Simulation summary

PBEsol predicts that tetragonal CoAu8(100) (space group I4/mmm, tetragonal) (4.3 Å film) (remark: not the ground state; doubtful) has a density of electronic states g(E) within roughly 0.2 eV on either side of the Fermi level of 0.670 states/eV per atom, a spin polarisation of the electronic states near the Fermi level of -48.00 % and a maximum atom-resolved spin moment of 1.993 Bohr magnetons.

r2SCAN gives tetragonal NpOS (space group P4/nmm, tetragonal) (remark: doubtful) a density of electronic states g(E) within roughly 0.2 eV on either side of the Fermi level of 1.034 states/eV per atom and a spin polarisation of the electronic states near the Fermi level of 100 %.

HSE03 gives monoclinic Nb2Co7(001) (space group C2/m, monoclinic) (11.7 Å film) (remark: doubtful: the cells may be in different spin or electronic states, so their differences needn't come from the stated change) a density of electronic states g(E) within roughly 0.2 eV on either side of the Fermi level of 0.474 states/eV per atom and a spin polarisation of the electronic states near the Fermi level of -5.11 %.

PBEsol predicts that YHf2Rh3 (space group P4/mmm) has a density of electronic states g(E) within roughly 0.2 eV on either side of the Fermi level of 0.794 states/eV per atom.

r2SCAN+SOC gives the (11-20) surface of Ta3TiC4 (space group R-3m) (7.8 Å film) a density of electronic states g(E) within roughly 0.2 eV on either side of the Fermi level of 0.323 states/eV per atom.

HSE06 gives monoclinic Co2PtNi8(100) (space group C2/m, monoclinic) (12.3 Å film) (remark: doubtful: the cells may be in different spin or electronic states, so their differences needn't come from the stated change) a density of electronic states g(E) within roughly 0.2 eV on either side of the Fermi level of 0.208 states/eV per atom, a spin polarisation of the electronic states near the Fermi level of 12.44 % and a maximum atom-resolved spin moment of 2.385 Bohr magnetons.

r2SCAN+rVV10 predicts that tetragonal YNiP2 (space group I-4m2, tetragonal) has a density of electronic states g(E) within roughly 0.2 eV on either side of the Fermi level of 0.308 states/eV per atom and an average Fermi velocity of 6.247 10⁵ m/s.

r2SCAN predicts that tetragonal Sc4Ru3Si(110) (space group P4/mmm, tetragonal) (6.9 Å film) has a density of electronic states g(E) within roughly 0.2 eV on either side of the Fermi level of 0.768 states/eV per atom.